| Crystal | Symmetry | Case | Method | Remark | Electron affinity (EA) [eV] | experiment |
|---|---|---|---|---|---|---|
| GaAlN2(11-20) surface | No. 156 | 4.7 Å film | HSE06@PBE | - | 3.49 | - |
| AlN | No. 187 | two-dimensional (2D) nanosheet, 1 layer | HSE06@PBE | - | 2.18 | AlN (phase not stated): electron affinity 1.9 eV (clean surface, approximate) |
| 1T-HfS2 | - | two-dimensional (2D) nanosheet, 2 layers | DFT (PBE) | - | 5.28 | - |
| GeSiN2O(010) surface | No. 9 | 5.6 Å film | DFT-LDA | - | 4.49 | - |
| CaCuP(11-20) surface | No. 194 | 8.0 Å film | DFT-LDA | - | 3.20 | - |
| SnGeO4(110) surface | No. 109 | 9.4 Å film | DFT (PBEsol) | - | 6.51 | - |
| ZrSnS4 | Imma | (110) surface, 5.1 Å film | DFT-LDA | - | 5.28 | - |
| CaBrCl(110) surface | No. 10 | 14.2 Å film | DFT-LDA | - | 2.57 | - |
| RbO3Br(11-20) surface | No. 160 | 9.2 Å film | DFT (r2SCAN) | - | 2.22 | - |
| GaGeTe | R-3m | sheet, 2 layers | DFT-LDA | - | 4.51 | - |
| Ga3Al2PAs4 | R3m | (11-20) surface, 4.0 Å film | DFT (PBE) | - | 3.66 | - |
| In2Ga2AlSb5(11-20) surface | No. 160 | 9.0 Å film | DFT (r2SCAN) | - | 3.88 | - |
| TlSe-type InTe(101) surface | - | 11.0 Å film | rev-vdW-DF2 | - | 4.31 | - |
| AlP | - | two-dimensional (2D) nanosheet | DFT (PBEsol) | - | 3.14 | - |
| Mo3SeS5 | - | two-dimensional (2D) nanosheet | DFT (PBE) | doubtful | 4.31 | - |
| TiRuO4 | Cmmm | (010) surface, 6.6 Å film | DFT (r2SCAN) | - | 5.71 | - |
| AlGaO3 | R3c | (11-20) surface, 4.9 Å film | DFT (PBEsol) | - | 4.78 | - |
| B2NP(11-20) surface | No. 160 | 5.8 Å film | hybrid DFT (HSE06) | - | 3.85 | - |
| BN | No. 187 | two-dimensional (2D) nanosheet, 1 layer | hybrid DFT (HSE06) | - | 0.96 | BN (cubic, F-43m): electron affinity -0.3 eV |
| BaCa2As2(100) surface | No. 36 | 4.6 Å film | DFT (PBEsol) | - | 2.39 | - |
| 3R-WS2 | - | two-dimensional (2D) nanosheet, 5 layers | DFT-LDA | doubtful | 4.00 | - |
| Sc2AlN3 | C2/m | (100) surface, 13.8 Å film | DFT-LDA | - | 3.93 | - |
| AuCu3O2 | R-3m | (0001) surface, 11.6 Å film | DFT (PBEsol) | - | 4.98 | - |
| AlAs | - | (110)-cut slab, about 8 Å thick, with P for the outermost As | DFT (PBEsol) | - | 4.42 | - |
| PbSnCl4 | - | two-dimensional (2D) nanosheet | DFT (PBEsol) | - | 4.47 | - |
| In2SbAs(100) surface | No. 115 | 6.8 Å film | DFT (PBE) | - | 4.33 | - |
| Ga4AlAs5(11-20) surface | No. 160 | 8.1 Å film | optB88-vdW | - | 3.92 | - |
| CaMg2Bi2(0001) surface | No. 164 | 7.6 Å film | DFT (PBE) | - | 3.36 | - |
| WMoS4 | No. 8 | two-dimensional (2D) nanosheet, 1 layer | DFT-LDA | - | 4.13 | - |
| LuGaO3(001) surface | No. 12 | 6.0 Å film | PBE+D3(BJ) | - | 4.39 | - |
| CuBiOTe(100) surface | No. 129 | 8.0 Å film | DFT (r2SCAN) | - | 3.62 | - |
| Pb2SSe(100) surface | No. 129 | 6.4 Å film | HSE06@PBE | - | 3.78 | - |